Simulation summary

| crystal | system | method | remark | result |
|---|---|---|---|---|
| indium gallium oxide (amorphous, 1 In per 5 Ga) | O atom (bonded to 3 Ga; 2.68 Å from the defect) at interstitial H (charge -1; as H on metal; nearest metals Ga at 1.5 Å, In at 2.2 Å, Ga at 2.7 Å, Ga at 3.1 Å and Ga at 3.2 Å) | DFT (r2SCAN) | such values missed their lab check; a learned potential made the glass; usually not the lowest form at this charge | NQCC C_Q for ¹⁷O 5.14 MHz; EFG tensor asymmetry 0.11 |
| indium gallium oxide (amorphous, 2 In per 1 Ga) | O atom (bonded to 2 In and 1 Ga; 3.93 Å from the defect) at interstitial H (charge +1; as a hydroxyl; nearest metals In at 2.5 Å, In at 2.6 Å, In at 2.8 Å, Ga at 2.9 Å and In at 3.0 Å) | LAK on r2SCAN geometries | such values missed their lab check; a learned potential made the glass; includes a lasting rearrangement of the glass | NQCC C_Q for ¹⁷O 4.19 MHz |
| amorphous InGaZnO4 of low density (4.75 g/cm³) | O atom (bonded to 2 In and 2 Zn; 3.08 Å from the defect) at an O vacancy holding one H (charge -1; as H on metal; the missing O was bonded to 2 In, 1 Ga and 1 Zn; nearest metals In at 1.7 Å, Ga at 2.0 Å, In at 2.4 Å, Zn at 2.7 Å and Zn at 3.4 Å) | DFT (r2SCAN) | such values missed their lab check; a learned potential made the glass; it may ionize in a larger cell; metals trap two of the electrons, and in HSE06 such forms are almost never as stable as charge +1 | NQCC C_Q for ¹⁷O 1.90 MHz; EFG tensor asymmetry 0.79 |
| gallium zinc oxide (amorphous, 1 Ga per 5 Zn) | O atom (bonded to 4 Zn; 2.82 Å from the defect) at interstitial H (charge -1; as H on metal; nearest metals Zn at 1.6 Å, Zn at 1.8 Å, Zn at 3.0 Å, Zn at 3.0 Å and Zn at 3.2 Å) | DFT (r2SCAN) | such values missed their lab check; a learned potential made the glass; usually not the lowest form at this charge | NQCC C_Q for ¹⁷O -3.08 MHz; EFG tensor asymmetry 0.12 |
| gallium zinc oxide (amorphous, 5 Ga per 1 Zn) | O atom (bonded to 2 Ga and 1 Zn; 3.24 Å from the defect) at interstitial H (charge -1; as H on metal; nearest metals Ga at 1.5 Å, Ga at 2.5 Å, Ga at 2.8 Å, Ga at 2.9 Å and Ga at 2.9 Å) | LAK on r2SCAN geometries | such values missed their lab check; a learned potential made the glass; usually not the lowest form at this charge; includes a lasting rearrangement of the glass | NQCC C_Q for ¹⁷O 3.57 MHz |
| amorphous In-Ga-Zn-O (In:Ga:Zn = 1:4:1) | O atom (bonded to 1 In, 2 Ga and 1 Zn; 2.51 Å from the defect) at an O vacancy holding two H (charge 0; as two H on metals; the missing O was bonded to 1 In, 1 Ga and 1 Zn; nearest metals Zn at 2.1 Å, Ga at 2.2 Å, In at 2.6 Å, Ga at 2.8 Å and Zn at 3.1 Å) | LAK on r2SCAN geometries | such values missed their lab check; a learned potential made the glass | NQCC C_Q for ¹⁷O 1.70 MHz |
| gallium zinc oxide (amorphous, 1 Ga per 1 Zn) | O atom (bonded to 2 Ga and 1 Zn; to 2 Ga and 2 Zn without the defect; 3.25 Å from the defect) at an O vacancy (charge 0; the missing O was bonded to 4 Zn; nearest metals Zn at 1.8 Å, Zn at 1.8 Å, Zn at 1.9 Å, Zn at 3.0 Å and Ga at 3.3 Å) | LAK on r2SCAN geometries | such values missed their lab check; a learned potential made the glass | NQCC C_Q for ¹⁷O 3.12 MHz |
| gallium zinc oxide (amorphous, 2 Ga per 1 Zn) | O atom (bonded to 3 Ga; 3.07 Å from the defect) at interstitial H (charge +1; as a hydroxyl; nearest metals Ga at 2.4 Å, Ga at 2.4 Å, Ga at 2.6 Å, Ga at 2.9 Å and Ga at 2.9 Å) | LAK on r2SCAN geometries | such values missed their lab check; a learned potential made the glass; includes a lasting rearrangement of the glass | NQCC C_Q for ¹⁷O 5.32 MHz |
| amorphous In-Ga oxide (In:Ga = 3:1) | O atom (bonded to 3 In; 3.11 Å from the defect) at an O vacancy holding two H (charge 0; as two H on metals; the missing O was bonded to 4 In; nearest metals In at 2.2 Å, In at 2.2 Å, In at 2.2 Å, In at 2.4 Å and In at 3.7 Å) | DFT (r2SCAN) | such values missed their lab check; a learned potential made the glass | NQCC C_Q for ¹⁷O 4.78 MHz; EFG tensor asymmetry 0.15 |
| indium gallium oxide (amorphous, 1 In per 2 Ga) | O atom (bonded to 1 In and 2 Ga; 2.43 Å from the defect) at an O vacancy holding two H (charge +2; as one H on metal and a hydroxyl; the missing O was bonded to 1 In and 2 Ga; nearest metals Ga at 1.9 Å, In at 2.2 Å, Ga at 2.5 Å, Ga at 2.8 Å and Ga at 3.6 Å) | LAK on r2SCAN geometries | such values missed their lab check; a learned potential made the glass | NQCC C_Q for ¹⁷O -3.18 MHz |
| amorphous In-Ga-Zn-O (In:Ga:Zn = 3:1:1) | O atom (bonded to 2 In and 2 Zn at 2.05 to 2.17 Å), defect-free, quenched sample 7 | DFT (r2SCAN) | such values missed their lab check; a learned potential made the glass | NQCC C_Q for ¹⁷O 2.21 MHz; EFG tensor asymmetry 0.79 |
| amorphous In-Ga-Zn-O (In:Ga:Zn = 2:3:1) | O atom (bonded to 3 Ga at 1.90 to 1.94 Å), defect-free, quenched sample 8 | HSE06 on r2SCAN geometries | such values missed their lab check; a learned potential made the glass | NQCC C_Q for ¹⁷O 5.05 MHz |
| indium gallium oxide (amorphous, 1 In per 1 Ga) | O atom (bonded to 2 In and 2 Ga; 3.62 Å from the defect) at an O vacancy holding one H (charge -1; as H on metal; the missing O was bonded to 3 In and 1 Ga; nearest metals In at 1.6 Å, Ga at 1.7 Å, In at 2.4 Å, In at 2.4 Å and Ga at 3.6 Å) | DFT (r2SCAN) | such values missed their lab check; a learned potential made the glass; metals trap two of the electrons, and in HSE06 such forms are almost never as stable as charge +1 | NQCC C_Q for ¹⁷O 3.64 MHz; EFG tensor asymmetry 0.14 |
| amorphous In-Zn oxide (In:Zn = 2:1) | O atom (bonded to 3 In and 1 Zn at 1.95 to 2.28 Å), defect-free, quenched sample 3 | HSE06 on r2SCAN geometries | such values missed their lab check; a learned potential made the glass | NQCC C_Q for ¹⁷O -1.23 MHz |